Calculated properties

Compound  Symmetry  Theory  Result
Ni2SrSi  Pmmn, #59  r2SCAN  interband ε2 (3 eV) 8.6; interband ε2 (5 eV) 4.8
C4H8Cl3GaO  P21/m, #11  r²SCAN+rVV10  electron density of states mass 1.3 m_e; effective density of conduction states at 300 K 3.6e+19 per cm³; distance to the next conduction band 0.33 eV; hole mass 8.3 m_e; hole density of states mass 11 m_e; effective density of valence states at 300 K 9.7e+20 per cm³
Re3Gd2Si5  P4/mnc, #128  r2SCAN  volume 16.7 Å³ per atom
Ca5Zn2Sn5  Immm  r2SCAN  mean interband ε2 from 800 to 2500 nm 18